Q: What does PET-MAD-S 1.6 (machine-learned potential) give for CdPb2S5Sn2 (R-3m) (+1.5% (0001) biaxial strain) (remark: without LO-TO splitting)?
A: The top zone-centre optical mode is 246 cm⁻¹.

Task: estimate the DFT-r2SCAN result for Zr5Ta (P-62m) (on the lattice of Ti5Ta) (remark: without LO-TO splitting).
Answer: top zone-centre optical mode 281 cm⁻¹

Task: estimate the DFT-PBEsol result for L12 Ag3In (+3.6% shear deformation between [110] and [001]) (remark: without LO-TO splitting).
Answer: top zone-centre optical mode 161 cm⁻¹

Q: What does DFT-r2SCAN give for Hf2Se (P63/mmc) (remark: without LO-TO splitting)?
A: The top zone-centre optical mode is 214 cm⁻¹.

Task: estimate the DFT-HSE06 result for MgAg2SiTe4 (I-4) (remark: without LO-TO splitting).
Answer: top zone-centre optical mode 350 cm⁻¹

Q: What does DFT-PBEsol give for NbTa2W3 (P-3m1) (remark: without LO-TO splitting)?
A: The top zone-centre optical mode is 240 cm⁻¹.

Task: estimate the DFT-PBEsol result for ordered Zr0.5Ti0.5GeTe (P4mm) (remark: without LO-TO splitting).
Answer: top zone-centre optical mode 270 cm⁻¹

Q: What does DFT-PBEsol give for BiLaMnO6 (P312) (remark: not the ground state; without LO-TO splitting)?
A: The top zone-centre optical mode is 632 cm⁻¹.

Task: estimate the DFT-PBEsol result for AgS4YZr (Imma) (remark: without LO-TO splitting).
Answer: top zone-centre optical mode 345 cm⁻¹

Q: What does DFT-HSE06 give for LuSnTi (P4/nmm) (remark: without LO-TO splitting)?
A: The top zone-centre optical mode is 241 cm⁻¹.

Task: estimate the DFT-HSE06 result for Cu3Ni2 (C2/m) (remark: without LO-TO splitting).
Answer: top zone-centre optical mode 245 cm⁻¹

Q: What does DFT-r2SCAN give for ordered Mg0.25Hg0.75Se0.25Te0.75 (R3m) (at the lattice parameters of MgCd3SeTe3) (remark: without LO-TO splitting)?
A: The top zone-centre optical mode is 243 cm⁻¹.